* tetragonal SrMn$_2$H$_6$ (I4$_1$md): r2SCAN ρ 3.71 g/cm3, ΔE vs. competing phases 28 meV atom⁻¹, atomization energy per atom 2.77 eV/atom, density of states at the Fermi energy 0.20 per eV per atom
* hexagonal CsHgBr (P6$_3$/mmc): r2SCAN ρ 5.63 g/cm3, ΔE vs. competing phases 78 meV atom⁻¹, atomization energy per atom 2.10 eV/atom
* monoclinic LiCo$_2$CrO$_4$ (P2/c): r2SCAN+U total magnetic moment per atom 1.12 μB/atom
* K2COS2·2H2O (P1): derived from G₀W₀@HSE06 ΔE$_g$ (G₀W₀ − HSE06) 1.95 eV
* FeSc4I4 (Ibam): r2SCAN+rVV10 atomic volume 31.7 A^3/atom
* RbLuS2 (P63/mmc): r2SCAN+rVV10 ΔE$_f$ -2.09 eV/atom
* orthorhombic Mn$_2$Ni$_2$Zn (Imm2): r2SCAN ΔE$_f$ -0.23 eV/atom
* monoclinic MgCoWCl$_7$ (P2/c): r2SCAN+U+rVV10 (remark: the magnetic order is undecided) total magnetic moment per atom 0.00 μB/atom
* orthorhombic silver(I) perrhenate (AgReO$_4$) (Imma), spin-paired calculation: r2SCAN ρ 6.42 g/cm3, atomization energy per atom 5.00 eV/atom [measured: AgReO4 (I41/a): density 6.933 g/cm³]
* orthorhombic LiFe$_4$Se$_4$ (Cmm2): r2SCAN atomic volume 20.5 A^3/atom
* trigonal Li$_2$PdF$_6$ (P-31m): r2SCAN+rVV10 ρ 3.86 g/cm3, ΔE vs. competing phases 59 meV atom⁻¹, atomization energy per atom 3.71 eV/atom [measured: Li2PdF6 (Na2SnF6 type, P42/mnm): density 4 g/cm³ (pycnometry)]
* monoclinic ZrSe$_2$S (P2$_1$/m), gap: HSE06, wavelength: 589, thickness: 500: r2SCAN+rVV10 with independent particles and HSE06's gap, where absorption reaches 1 per μm (remark: by direct transitions alone, 0.38 eV above the indirect gap) photon energy at α = 1 × 10⁴ cm⁻¹ 1.66 eV
* K3MoAsF5 (P-1): r2SCAN+U atomic volume 19.6 A^3/atom
* orthorhombic NiHAsO$_4$·H$_2$O (Cmc2$_1$): r2SCAN+U ρ 3.25 g/cm3, ΔE vs. competing phases 17 meV atom⁻¹
* orthorhombic FeTa$_2$MoO$_8$ (Imm2): r2SCAN+U ΔE$_f$ -2.63 eV/atom
* Tb2O2Se (P-3m1): PBE ρ 7.99 g/cm3, ΔE vs. competing phases -87 meV atom⁻¹
* trigonal Pr$_{10}$Si$_6$O$_{22}$(CN)N$_3$ (P3): r2SCAN (remark: 4f levels left out) calculated energy gap 2.69 eV
* orthorhombic NaNiSn (Pnma): r2SCAN atomic volume 19.3 A^3/atom
* rhombohedral NiTcO$_3$ (R3): r2SCAN+U atomic volume 10.4 A^3/atom
* cubic yttrium nickelate (YNiO$_3$) (Pm-3m): PBE+U maximum atomic magnetic moment μ$_{max}$ 1.24 μ_B, magnetization 0.22 T, magnitude of the spin polarisation P at the Fermi energy 100 %, min(E$_{non}$-FM) − E$_{FM}$ 143 meV per magnetic atom [measured: YNiO3 (phase not stated): ordered moment 1.4 μB (for Ni, Ni2+ site, expanded octahedra, neutron diffraction)]
* orthorhombic BaSrPb (Pnma): r2SCAN ΔE$_f$ -0.76 eV/atom
* rhombohedral RbAgBi$_2$Se$_4$ (R3m): r2SCAN+rVV10 total magnetic moment per atom 0.00 μB/atom
* orthorhombic UOsB$_4$ (Cmmm): r2SCAN excess of occupied over unoccupied states in the immediate vicinity of E$_F$ 0.0 %, smaller of the densities of states just below and just above the Fermi level 0.51 per eV per atom
* orthorhombic Cs$_2$CrI$_4$ (Cmce): r2SCAN+rVV10 (remark: the magnetic order is undecided) maximum atomic magnetic moment μ$_{max}$ 3.74 μ_B, magnetization 0.15 T, min(E$_{non}$-FM) − E$_{FM}$ 0.0 meV per magnetic atom
* Cs2NaAlSb2 (Ibam): PBE ΔE$_f$ -0.49 eV/atom
* CuCrO(AsO4) (C2/c): r2SCAN ΔE$_f$ -1.51 eV/atom
* rhombohedral K$_3$AcBr$_6$ (R-3): r2SCAN0 atomic volume 43.4 A^3/atom
* rhombohedral Na$_2$MnCl$_6$ (R-3): r2SCAN+rVV10 calculated energy gap 1.58 eV
* rhombohedral Li$_8$MgGe (R3m): PBE atomic volume 18.2 A^3/atom
* RbPdCrF6 (F-43m), element: Cr: r2SCAN+U+V (U and V by linear response) highest r2SCAN+U+V on-site magnetic moment 2.48 μ_B
* NiFeReO6 (P-421m): r2SCAN+U maximum spin polarization of the current over all directions 0.0 %, largest altermagnetic splitting between spin-up and spin-down bands 0.00 eV, mean altermagnetic spin-splitting energy ⟨ΔE⟩ 0.000 eV, energy of the lowest non-altermagnetic order relative to the lowest altermagnetic order -0.6 meV per magnetic atom
* monoclinic scandium sesquichloride (Sc$_2$Cl$_3$) (C2/m): r2SCAN+rVV10 calculated minimum direct band gap 0.80 eV